DFT results

formula; system; functional; remark; stable charge state for EF from EV to EC in GaN [e]
an N vacancy with added O near the interface of Al2SiO5 on GaN(0001); 1.5 Å into the GaN from interface 1, the Ga face, (0001), of GaN against Al2SiO5; r²SCAN; "one site in one model; shallow levels aren't counted"; 1